| Formula | Symmetry | Theory | Result |
|---|---|---|---|
| Cu2MnF8 | Fmm2 | r²SCAN+U | mean Bader basin volume V_Bader of Cu 9.1 Å3; mean Bader basin volume V_Bader of Mn 6.3 Å3; mean Bader basin volume V_Bader of F 11.9 Å3 |
| C2H14N2O6P2 | P21/c | r²SCAN+rVV10 shifted to the HSE06 gap | direct optical absorption onset E_onset at 1 μm⁻¹ 8.25 eV; calculated blueshift of the absorption onset from the bandgap 0.34 eV; direct optical absorption onset E_onset at 10 μm⁻¹ 8.59 eV; absorption coefficient at 589 nm from direct transitions 0.00 per μm; ideal solar cell efficiency for a 0.5 μm thick absorber with direct absorption only 0.0 % |